Simulation summary

Formula, Symmetry, Case, Theory, Remark, Result
Sn₃Ge₃STe₅, "P1, no. 1", "neutral tin vacancy (next to 6 Te), periodic cell with 24 atoms", DFT (PBEsol), -, mean outward shift of the defect site's first shell of neighbours -0.088 Å; largest shift of a host atom 0.405 Å
GaAgAu₅, "P4/mmm, no. 123", "lithium dopant on a gallium site, 1 of 4 replaced", HSE06 hybrid DFT, -, density of states within about 0.4 eV of the Fermi level 0.253 states/eV per atom
HfScN₂, "P4/mmm, no. 123", "lead dopant on a hafnium site, 1 of 8 replaced", r2SCAN meta-GGA, -, substitution energy 7.31 eV
Al₅InCaBa₄, "P6̄m2, no. 187", "mercury dopant on an aluminum site (4-fold site), 1 of 20 replaced", r²SCAN+SOC, -, density of states within about 0.4 eV of the Fermi level 0.561 states/eV per atom
(001)-oriented PbClBr surface, "Pnma, no. 62", thickness t = 13.7 Å, r²SCAN+SOC, doubtful: it includes the strain energy of another functional's geometry, surface energy 0.17 J/m²
(100)-oriented W₂Nb surface, "Cmmm, no. 65", thickness t = 8.0 Å, DFT (PBEsol), -, density of states within about 0.2 eV of the Fermi level 0.939 states/eV per atom
Ba2GaSnP, P-1, "neutral Ga vacancy, 30-atom cell, from the pure elements", HSE06 hybrid DFT, doubtful: it includes the strain energy of another functional's geometry, formation energy 1.45 eV
SiO₂, "P6₃22, no. 182", "iridium dopant on a silicon site, 1 of 12 replaced", DSH, -, calculated gap between filled and empty levels 6.159 eV; net spin moment of the cell 1 μB; largest spin moment on one atom 0.728 μB
MoSi2-type Ti2Pd, I4/mmm, "V substituting for Ti, 5.56% V", r2SCAN meta-GGA, -, lattice constant a 3.094 Å; lattice constant c 9.917 Å; mean distance from the doped site to its 14 nearest neighbours 2.909 Å; change in volume per atom -0.691 %
(110)-oriented AgPdZr surface, "I4mm, no. 107", thickness t = 4.9 Å, HSE06 hybrid DFT, -, work function 4.03 eV
NbSe2I2, -, sheet, vdW-DF-cx, -, electron affinity 3.98 eV
(101)-oriented Fe₈N surface, "I4/mmm, no. 139", thickness t = 16.5 Å, HISS, -, calculated band gap 0.00 eV
SrAs₂Se₄, "P1, no. 1", -, DFT (PBEsol), -, volume 27.9 Å³ per atom
SnCd₄GeO₈, "C2/m, no. 12", "neutral oxygen vacancy (next to 1 Ge), 28-atom cell, μ_i = μ_i(pure element)", DFT (PBEsol), -, formation energy 2.84 eV
4H-SnS₂, -, "calcium dopant on a tin site, 1 of 8 replaced", PET-OMat-S (machine-learned potential), doubtful: it includes the strain energy of another functional's geometry, substitution energy -0.07 eV
LaMn2BSi2, P4/mmm, "Ga substituting for B, 1 in 4", DFT (PBEsol), -, substitution energy 2.17 eV
Ir₂CaSi, "I4₁/amd, no. 141", "germanium dopant on a silicon site, 1 of 8 replaced", r2SCAN meta-GGA, -, lattice constant a 4.163 Å; lattice constant c 33.51 Å; mean distance from the doped site to its 5 nearest neighbours 2.462 Å; change in volume per atom 0.653 %
PdTl2Br2Cl4, I4/mmm, "(100) surface, 6.9 Å film", r2SCAN meta-GGA, -, mean distance to the nearest neighbour 2.568 Å; distance between the film's outermost nuclei 6.692 Å; shortest distance between two atoms 2.315 Å
Co₂CaBaO₅, "P4/mmm, no. 123", -, N12, -, magnetic moment 0.28 μB per atom
GeBi₄Te₇, "P3̄m1, no. 164", "magnesium dopant on a bismuth site (site 1 of 2), 1 of 12 replaced", HSE06 hybrid DFT, doubtful: it includes the strain energy of another functional's geometry, substitution energy -0.69 eV
Heusler Co₂MnGe, -, "aluminum dopant on a manganese site, with 12.5% aluminum", OFR2, -, density of states within about 0.4 eV of the Fermi level 0.346 states/eV per atom; spin polarisation near the Fermi level 80.68 %; net spin moment of the cell 36.02 μB; largest spin moment on one atom 3.125 μB
(112̄0)-oriented Al₂NP surface, "R3m, no. 160", thickness t = 8.7 Å, HSE06 hybrid DFT, -, calculated band gap 1.52 eV
RhTeBr, P3m1, "sheet, 3 layers", HISS, -, calculated smallest direct gap 1.844 eV
LaNa₂KI₆, "R3, no. 146", -, DFT (PBEsol), -, elastic constant C44 4.70 GPa; Poisson's ratio (Hill average) 0.363; longitudinal speed of sound in a polycrystal 2.106 km/s; transverse speed of sound in a polycrystal 0.978 km/s; elastic Debye temperature 94.22 K
Al₄Au₃PtLa₂, "P4̄m2, no. 115", -, r2SCAN meta-GGA, -, density of states within about 0.4 eV of the Fermi level 0.525 states/eV per atom
Ga₄Ge₄Te₃S, "Pm, no. 6", -, TASK, -, electron effective mass 0.17 electron masses
ZnCd₃S₂Te₂, "Pmm2, no. 25", "phosphorus dopant on a tellurium site (next to 2 Cd and 2 Zn), 1 of 8 replaced", HSE06 hybrid DFT, -, calculated widest gap near the Fermi level 1.207 eV; calculated gap between filled and empty levels 0.000 eV
Hf₅S₇Se₃, "Cm, no. 8", "two-dimensional structure, 1 ML", DFT (PBEsol), -, ionization energy 6.00 eV
Rb2Cu2HfTe4, C2/m, "As substituting for Te (3-fold site), 4.17% As", r2SCAN meta-GGA, -, density of states within about 0.4 eV of the Fermi level 0.141 states/eV per atom
(112̄0)-oriented InScN₂ surface, "P3m1, no. 156", thickness t = 8.9 Å, N12, -, ionization energy 4.20 eV
(001)-oriented Au₂Ni₄Si₇ surface, "C2/m, no. 12", thickness t = 7.5 Å, HSE06 hybrid DFT, doubtful: it includes the strain energy of another functional's geometry, surface energy 1.95 J/m²
(101̄0)-oriented ZnNi₃Sc₂ surface, "P6₃/mmc, no. 194", thickness t = 4.3 Å, DFT (PBEsol), -, density of states within about 0.2 eV of the Fermi level 0.740 states/eV per atom